Simulation summary

At the r2SCAN meta-GGA level, Nd3MgAlS7 (P63) shows a volumetric mass density of 4.39 g/cc and a signed distance to the hull of all other phases (positive above) of -6 meV per atom.
According to r2SCAN meta-GGA, NdCo2Al (Pmma) has a volumetric mass density of 6.68 g/cc and a total DOS at the Fermi energy of 0.614 per eV per atom.
At the DFT (PBEsol) level, LiSr3VO6 (R-3c) shows a volumetric mass density of 4.89 g/cc and a signed distance to the hull of all other phases (positive above) of 39 meV per atom.
At the r2SCAN meta-GGA level, K3TiS3 (Cmce) shows a volumetric mass density of 2.16 g/cc, a signed distance to the hull of all other phases (positive above) of 10 meV per atom and a cohesive energy (E_coh) of 3.81 eV atom⁻¹.
According to r²SCAN+rVV10, RbSm2CuS4 (Cmcm) has a volumetric mass density of 4.98 g/cc and a signed distance to the hull of all other phases (positive above) of -22 meV per atom.
According to r²SCAN+rVV10, SrHf4N6 (Cmcm) has a volumetric mass density of 10.32 g/cc, a signed distance to the hull of all other phases (positive above) of -41 meV per atom and a cohesive energy (E_coh) of 7.12 eV atom⁻¹.
According to r²SCAN+rVV10, Ruddlesden-Popper barium orthostannate has a volumetric mass density of 6.68 g/cc, a signed distance to the hull of all other phases (positive above) of -29 meV per atom and a cohesive energy (E_coh) of 5.46 eV atom⁻¹. Experiment gives Ba2SnO4 (I4/mmm) a density of 6.4 g/cm³ (nanostructure, experimental, nanocrystalline powder, hydrostatic in toluene).
According to r²SCAN+rVV10, Cr23OsO72 (Pm) has a volumetric mass density of 3.20 g/cc and a cohesive energy (E_coh) of 4.74 eV atom⁻¹.
According to r²SCAN+rVV10, CsMgScSe2S (P2_1/m) has a volumetric mass density of 3.80 g/cc, a signed distance to the hull of all other phases (positive above) of 45 meV per atom and a cohesive energy (E_coh) of 4.31 eV atom⁻¹.
According to r2SCAN meta-GGA, BaGdB3C3F (Cmce) has a volumetric mass density of 5.73 g/cc, a signed distance to the hull of all other phases (positive above) of 4 meV per atom, a cohesive energy (E_coh) of 6.46 eV atom⁻¹ and a total DOS at the Fermi energy of 0.11 per eV per atom.
At the r2SCAN meta-GGA level, Mg6PdTe35O78 (P1) shows a volumetric mass density of 5.77 g/cc, a signed distance to the hull of all other phases (positive above) of 18 meV per atom and a cohesive energy (E_coh) of 3.88 eV atom⁻¹.
According to r2SCAN meta-GGA, NaLi2Ga4SbTe6 (P1) has a volumetric mass density of 4.62 g/cc, a signed distance to the hull of all other phases (positive above) of 25 meV per atom and a cohesive energy (E_coh) of 2.91 eV atom⁻¹.